Computed values

r2SCAN predicts that the Pa-Pt-Al compound PaPt5Al (space group P4/mmm) has a net spin moment of 0.00 μ_B/atom.
r2SCAN gives the lanthanum scandium gold germanide LaSc7Au8Ge8 (space group P3m1) a net spin moment of 0.00 μ_B/atom.
HSE06+D3 predicts that GeO2 (space group P6_3/mmc) has a net spin moment of 0.00 μ_B/atom.
r²SCAN+rVV10 predicts that HgZn2Be2Te5 (space group I-4m2) has a net spin moment of 0.00 μ_B/atom.
r2SCAN gives O48OsSi16Sn7 (space group P2) (remark: the magnetic order is undecided) a net spin moment of 0.03 μ_B/atom.
r2SCAN predicts that the Ni-In-Ga compound Ni3In3Ga4 (space group Im-3m) has a net spin moment of 0.00 μ_B/atom.
r2SCAN predicts that the copper gold telluride Cu4Au2Te (space group P4/nmm) has a net spin moment of 0.00 μ_B/atom.
r2SCAN gives the Co-Zn-Sn compound Co3ZnSn2 (space group P6/mmm) a net spin moment of 0.73 μ_B/atom.
r2SCAN gives the radium lanthanum arsenide RaLa24As23 (space group I422) a net spin moment of 0.00 μ_B/atom.
r2SCAN gives the barium carbide BaC2 (space group P4_2/mnm) a net spin moment of 0.00 μ_B/atom.
r2SCAN gives Li3YAu12 (space group Im-3m) a net spin moment of 0.00 μ_B/atom.
r2SCAN predicts that NaCa2YO4 (space group I-42m) has a net spin moment of 0.00 μ_B/atom.
HSE06+D3 gives AgCd2InSe4 (space group I-42m) a net spin moment of 0.00 μ_B/atom.
r²SCAN+rVV10 predicts that (COS)(CO2)7 (space group R3) has a net spin moment of 0.00 μ_B/atom.
r²SCAN+U predicts that Mg3Mo7O24 (space group P-1) has a net spin moment of 0.00 μ_B/atom.
HSE06+D3 predicts that AgGa5Te8 (space group P-42m) has a net spin moment of 0.00 μ_B/atom.